| Compound | System | Method | Remark | Density of atomic contacts across the interface between film-side Zr and electrode-side Cu [per nm²] | Shortest contact distance between film Zr and electrode Cu atoms [Å] | Interatomic distance averaged over Zr(film)···Cu(electrode) contacts [Å] |
|---|---|---|---|---|---|---|
| short-circuited Cu(111)/Pca2_1-Hf0.5Zr0.5O2(001)/Cu(111) heterostructure | 8 cation planes thick, ordered alloy, fcc Cu strained to fit the film, abrupt single-domain model, polarization counted from cubic fluorite, at the interface that the polarization points toward | r²SCAN+rVV10 | not checked against measurements; the film reconstructed here | 15.1 | 2.76 | 3.11 |